First-principles data

r2SCAN gives calcite CaCO3 [R-3c] a bulk modulus B of 83 GPa. Measurements on it find a bulk modulus of 73.3 GPa (calcite, single crystal, 298 K, adiabatic).
r2SCAN gives intermetallic CaRhIn₂ [#63] a crystal density of 6.97 g/cm3, an E_compound − E_competing phases of -34 meV/atom and a density of states at the Fermi level of 0.44 per eV per atom.
r2SCAN predicts that τ-manganese aluminum has a crystal density of 4.90 g/cm3, an E_compound − E_competing phases of -80 meV/atom, a crystal binding energy relative to isolated atoms of 3.73 eV per atom and a density of states at the Fermi level of 0.36 per eV per atom. In the lab, MnAl (τ (L1_0), P4/mmm) shows a density of 5.2 g/cm³.
r2SCAN predicts that strontium gadolinium oxide (Sr₂Gd₂O₅) [#166] has a net magnetization of 0.00 μB/atom.
r2SCAN+U gives Lu2MnFeO6 [P21/c] a crystal density of 8.42 g/cm3 and an E_compound − E_competing phases of 21 meV/atom.
r2SCAN gives TmOBr [#123] a mean atomic volume of 22.1 Å³ per atom.
HSE06 gives rubidium mercury fluoride (RbHgF₃) [#123] a calculated smallest direct band-gap energy Eg,dir of 5.17 eV and a crystal density of 6.25 g/cm3.
r2SCAN predicts that lithium scandium oxide (LiScO₂) [#141] has a mean atomic volume of 10.1 Å³ per atom.
HSE06 predicts that Ta₃I₆Br [#87] has a calculated smallest direct band-gap energy Eg,dir of 1.42 eV.
r2SCAN predicts that CoNi8In5 [Amm2] has a crystal density of 8.99 g/cm3, an E_compound − E_competing phases of 73 meV/atom, a crystal binding energy relative to isolated atoms of 3.94 eV per atom and a density of states at the Fermi level of 0.46 per eV per atom.
r2SCAN+U predicts that Li3Cr2O5 [P-1] has a maximum on-site magnetic moment of 2.34 μB, a μ0M of 0.00 T and a ferromagnetic stabilization energy relative to the lowest competing magnetic order of -11 meV per magnetic atom.
r2SCAN gives ZrFe2Ir4Pt [I4/mmm] a maximum on-site magnetic moment of 3.14 μB, a μ0M of 0.00 T, a Fermi-level spin polarization magnitude of 0.0 % and a ferromagnetic stabilization energy relative to the lowest competing magnetic order of -136 meV per magnetic atom.
r2SCAN predicts that PtAl2 [I4/mcm] has a net magnetization of 0.00 μB/atom.
r2SCAN gives intermetallic CaZn₂In [#51] a net magnetization of 0.00 μB/atom.
PBE gives tantalum niobium boride (TaNbB₂) [#38] a net magnetization of 0.00 μB/atom.
r2SCAN predicts that copper titanium sulfide (CuTiS₂) [#156] has a mean atomic volume of 16.8 Å³ per atom.